Simulation summary

Calculations on La2Rh12Sb7 (space group P-3) with r²SCAN yield a plasma frequency of 2.12 eV, a rms Fermi velocity of 2.02 ×10⁵ m/s, a resistivity times mean free path of 25.1 ×10⁻¹⁶ Ω m², a lowest plasma frequency of 1.90 eV, a highest plasma frequency of 2.51 eV and a resistivity times mean free path along best axis of 18.7 ×10⁻¹⁶ Ω m². With HSE06, we obtain for YCsP₂Se₇ (space group C2) a computed band gap of 2.14 eV.